Computed values

We ran r2SCAN on SrIr2Zn2 (space group I4/mmm) and found that its N(E<sub>F</sub>) with SOC is 0.18 per eV per atom. When TiNiBi (space group Pmma) is calculated with r²SCAN+rVV10, the N(E<sub>F</sub>) with SOC is 0.52 per eV per atom. When TaMnPt<sub>6</sub> (space group P4/mmm) is calculated with r2SCAN, the N(E<sub>F</sub>) with SOC is 0.48 per eV per atom and the cohesive energy E<sub>c</sub> including the spin-orbit interaction is 5.87 eV per atom. We ran r2SCAN on HfPd<sub>2</sub>Ga<sub>2</sub> (space group Pmmn) and found that its N(E<sub>F</sub>) with SOC is 0.42 per eV per atom. When Sr3HfRuO7 (space group I4mm) is calculated with r2SCAN, the N(E<sub>F</sub>) with SOC is 0.20 per eV per atom. We ran r2SCAN on NiRhIrPd (space group P4mm) and found that its N(E<sub>F</sub>) with SOC is 1.05 per eV per atom. We ran r²SCAN+rVV10 on La6SiBi2Te3 (space group C2/m) and found that its N(E<sub>F</sub>) with SOC is 0.39 per eV per atom. When BaHg<sub>4</sub> (space group I4/mmm) is calculated with r2SCAN, the N(E<sub>F</sub>) with SOC is 0.37 per eV per atom.